DFT results

Within r2SCAN+rVV10, LaMnSe3 in P2_1/c is found to have a volume of 26.5 Å³/atom.
Within r2SCAN+rVV10, RbLiSnS2 in C2/m is found to have a hole mass (at 26° from [101]) of 0.83 m_e, a hole mass (at 3° from [10−1]) of 3.3 m_e and a hole mass (along b) of 3.9 m_e.
Within r²SCAN, Ca2Ni4SbAs3 in P-4m2 is found to have a quadrupole coupling size (Sb) of 284 MHz and a highest NQR line (Sb) of 85.3 MHz.
Within r²SCAN, CrPuO4(OH)2 in P-1 is found to have a volume of 10.3 Å³/atom.
Within r²SCAN, Mg8Ga3Ge2 in Cmmm is found to have a plasma frequency of 2.82 eV, a rms Fermi velocity of 5.63 ×10⁵ m/s, a resistivity times mean free path of 37.4 ×10⁻¹⁶ Ω m², a lowest plasma frequency of 1.45 eV, a highest plasma frequency of 3.45 eV and a resistivity times mean free path along best axis of 26.4 ×10⁻¹⁶ Ω m².
Within r2SCAN shifted to the HSE06 gap, Sr2ZnH6 in P-3m1 is found to have a refractive index at 589 nm (across c) of 2.30 and a refractive index at 589 nm (along c) of 2.25.
Within r²SCAN, Ti3WAl in C2/m is found to have a magnetisation of 0.15 T and a spin polarisation at Fermi level of 14 %.
Within r²SCAN, IrAl3 in Cmcm is found to have an absorption of a small sphere in water (400 to 700 nm) of 9.6 μm²/μm³ and an absorption of a small sphere in water (700 to 1350 nm) of 3.9 μm²/μm³.